Calculated properties

When two-step thermal ALD of Rh on Rh(211), with a [RhCl(PF3)2]2 dose followed by a NH3 dose (doses: 10 Pa for 2 s then 100 Pa for 10 s, with 5 s purges) is calculated with a mean-field microkinetic model on r2SCAN+rVV10//rev-vdW-DF2 (worse than guessing on published processes) (remark: this model missed its lab check; every site acts as a step edge in the model; the slab's lower magnetic state isn't used; self-limited growth, with solid Rh2P favoured; not yet steady), the net Rh GPC at 300 °C is 0.81 atoms/nm².